Calculated properties

Ti2SnTaO8 (space group Cmmm) by r2SCAN+U → m_e* along c 14 m_0, conduction-band effective mass along a 30 m_0
Sr₃Zr₂O₇ (space group I4/mmm, #139) by DFT (r2SCAN) → effective mass of conduction electrons within the a–b plane 0.38 m_0, m_e* along c 49 m_0
C16H22N2O5 (space group P1) by r2SCAN+rVV10 → effective electron mass along a direction 9° from [010] 2.4 m_0, effective electron mass at 10° to the a direction 5.3 m_0
AgSO₄·H₂O (space group P1̄, #2) by DFT (r2SCAN) → effective electron mass at 28° to the a direction 15 m_0, electron effective mass m* along a direction tilted 29° from the reciprocal axis b* 43 m_0, effective electron mass along a direction 44° from [010] 48 m_0
C₉H₂₄Cl₂N₂O (space group P1̄, #2) by r2SCAN+rVV10 → m_e* at 6° from [110] 1.3 m_0, m_e* at 31° from [11̄1̄] 1.5 m_0, m_e* at 14° from [11̄1] 2.5 m_0
PaSnBr6 (space group C2/m) by r2SCAN+rVV10 → effective electron mass at 10° to the a direction 2.5 m_0, electron effective mass in a direction tilted 10 degrees from the perpendicular to the ab plane 28 m_0
C16H17NO2 (space group P-1) by r2SCAN+rVV10 → effective electron mass along a direction 6° from [010] 3.1 m_0, effective electron mass at 12° to the a direction 23 m_0
CsAgPuS3 (space group Cmcm) by r2SCAN+rVV10 → conduction-band effective mass along a 3.5 m_0, m_e* along c 9.2 m_0